{"compound": "Au5Ag4Al", "space_group": "P4/mmm", "system": "(110) surface, 6.2 Å film", "method": "DFT-LDA", "calculated band gap [eV]": 0.00}
{"compound": "In2GeSTe2", "space_group": "P3m1", "system": "(11-20) surface, 4.1 Å film", "method": "r2SCAN meta-GGA", "calculated band gap [eV]": 1.06}
{"compound": "Ir5Rh4", "space_group": "Immm", "system": "(001) surface, 5.7 Å film", "method": "HSE06 hybrid DFT", "calculated band gap [eV]": 0.00}
{"compound": "(11-20) rhombohedral LuLaO2 surface", "space_group": "R-3m, #166", "system": "5.1 Å thick film", "method": "r2SCAN meta-GGA", "calculated band gap [eV]": 0.00}
{"compound": "hexagonal SnZnTe2", "space_group": "P6_3mc, #186", "system": "free-standing 2D crystal, thickness 1 layer", "method": "evGW0@PBEsol", "calculated band gap [eV]": 2.31}
{"compound": "(110) tetragonal NbRh2Al3 surface", "space_group": "P4/mmm, #123", "system": "10.4 Å thick film", "method": "r2SCAN+SOC", "calculated band gap [eV]": 0.00}
{"compound": "tetragonal BeAg2SiSe4", "space_group": "I-4, #82", "method": "HSE06 hybrid DFT", "calculated band gap [eV]": 2.54}
{"compound": "TiRu2Ni3Al4", "system": "(110)-oriented film, slab thickness of about 8 Å", "method": "r2SCAN meta-GGA", "calculated band gap [eV]": 0.00}